First-principles data

[DFT-PBE] Cd₃Se₂Te₂Zn (space group #156): lattice constant a = 4.447 Å, lattice constant c = 14.64 Å, density = 5.403 g/cm³, mean distance to the nearest neighbour = 2.677 Å, shortest distance from Zn to its first shell of neighbours = 2.481 Å, longest distance from Zn to its first shell of neighbours = 2.652 Å
[DFT-PBE] Cs2LiLaCl6 (space group P4/mmm), -2% biaxial strain in the (001) plane: lattice constant a = 7.436 Å, lattice constant c = 5.685 Å, density = 3.298 g/cm³, mean distance to the nearest neighbour = 2.855 Å, shortest distance from Cs to its first shell of neighbours = 3.718 Å, longest distance from Cs to its first shell of neighbours = 3.873 Å; vs lab value: Cs2LiLaCl6 (elpasolite, Fm-3m): density 3.3 g/cm³ (single crystal, Ce-doped)